Relaxed structures from a DFT study of the reaction SiH2I2* → SiH2I* + I* on Si-terminated NbSi2(10-12) precovered with 3.9 N(CH3)2 per nm²

They can include metastable forms and reference structures, such as a clean host or a free molecule. Learned potentials proposed many of the starting structures, and made any amorphous part.

A slab (C12H36N6Nb27Si60), relaxed in rev-vdW-DF2 with the first 45 atoms held:
141
Lattice="14.3393 0 0 -4.658 10.7008 0 0 0 25" pbc="T T F"
Si 10.837 1.617 6
Si 6.56 2.243 6.037
Si -0.275 5.184 6
Si 9.787 5.81 6.037
Si 2.952 8.751 6
Si -1.325 9.377 6.037
Si 13.782 0.504 6.487
Si 2.67 4.071 6.487
Si 5.897 7.638 6.487
Nb 8.364 0.541 6.881
Si 4.105 1.081 6.863
Nb 11.592 4.108 6.881
Si 7.332 4.648 6.863
Nb 0.479 7.674 6.881
Si 10.559 8.215 6.863
Nb 0.284 2.986 7.313
Nb 3.511 6.553 7.313
Nb 6.738 10.12 7.313
Nb 1.702 0.082 7.744
Nb 4.929 3.648 7.744
Nb 8.156 7.215 7.744
Si 9.119 3.031 7.763
Si -1.993 6.598 7.763
Si 1.234 10.165 7.763
Si 12.238 1.901 8.138
Si 1.126 5.468 8.138
Si 4.353 9.035 8.138
Si 6.803 2.023 8.588
Si 2.526 2.649 8.626
Si 10.03 5.59 8.588
Si 5.753 6.216 8.626
Si -1.082 9.157 8.588
Si 8.981 9.783 8.626
Si 9.748 0.911 9.076
Si -1.364 4.478 9.076
Si 1.863 8.045 9.076
Nb 4.331 0.947 9.47
Si 0.071 1.487 9.451
Nb 7.558 4.514 9.47
Si 3.298 5.054 9.451
Nb 10.785 8.081 9.47
Si 6.525 8.621 9.451
Nb 10.589 3.393 9.901
Nb -0.523 6.96 9.901
Nb 2.704 10.526 9.901
Nb 12.003 0.498 10.293
Si 5.075 3.419 10.3
Nb 0.892 4.058 10.316
Si 8.312 7.023 10.31
Nb 4.112 7.622 10.283
Si -2.798 10.599 10.318
Si 8.233 2.287 10.697
Si 11.451 5.852 10.717
Si 0.326 9.435 10.709
Si 12.83 3.069 11.199
Si 1.727 6.611 11.181
Si 4.943 10.187 11.155
Si 2.729 2.451 11.271
Si 5.933 6.021 11.264
Si 9.173 9.61 11.305
Si 5.703 1.329 11.708
Si 8.974 4.9 11.734
Si -2.127 8.462 11.75
Nb 0.322 1.404 12.001
Nb 3.568 4.938 12.011
Nb 6.774 8.543 11.987
Si 10.427 1.89 12.204
Si -0.708 5.436 12.16
Si 2.553 9.005 12.182
Nb 3.369 0.211 12.366
Nb 6.554 3.766 12.355
Nb 9.798 7.358 12.358
Nb 7.952 0.841 12.826
Si 12.236 0.261 12.884
Si 1.116 3.89 12.948
Nb 11.213 4.371 12.88
Si 4.342 7.378 12.897
Nb 0.139 7.923 12.882
Si 4.206 2.63 13.207
Si 7.341 6.316 13.257
Si -3.657 9.863 13.299
Si 8.79 3.243 13.529
Si -2.282 6.793 13.558
Si 4.937 9.726 13.551
Si 1.031 10.403 13.57
Si 12.86 2.441 13.835
Si 1.93 6.165 13.791
N -1.057 7.319 14.843
N 9.88 3.9 14.852
N 6.824 6.269 14.934
H 6.482 4.184 15.046
H -0.723 5.245 15.071
H 9.346 5.943 15.057
H 9.354 8.133 15.133
N -3.793 9.853 15.051
H 1.797 1.032 15.23
H 10.34 1.86 15.233
H 7.174 8.319 15.24
H -1.385 9.379 15.157
H 12.42 0.009 15.453
N 13.143 1.984 15.537
C 6.174 5.124 15.541
H 5.074 5.194 15.458
N 2.398 5.984 15.483
H 2.501 3.882 15.552
C 9.609 5.087 15.679
C -0.779 6.147 15.692
C 6.697 7.466 15.741
H 2.477 8.081 15.69
C -1.071 8.499 15.717
C 10.151 2.79 15.784
C 9.949 8.769 15.808
C 1.455 0.204 15.87
H 0.03 3.631 15.944
H 5.634 7.738 15.906
H -0.052 8.675 16.099
C 12.576 0.817 16.184
C 2.55 4.751 16.225
H 10.524 5.333 16.246
H 0.172 6.279 16.224
C 2.611 7.169 16.294
H 10.695 8.12 16.303
H 9.279 2.627 16.446
H 11.024 3.039 16.401
H 8.793 4.892 16.399
H -1.591 6.017 16.432
C -0.641 2.942 16.471
H -2.338 10.546 16.456
H 0.726 0.598 16.589
H 6.443 5.04 16.613
H -1.736 8.338 16.585
H 9.278 9.156 16.594
H 11.604 1.012 16.678
H 3.635 7.181 16.716
H 7.167 7.321 16.735
H 3.52 4.717 16.758
H 13.251 0.449 16.974
H -1.405 3.542 17.011
H 1.759 4.644 16.996
H -0.041 2.423 17.241
H 1.907 7.214 17.152
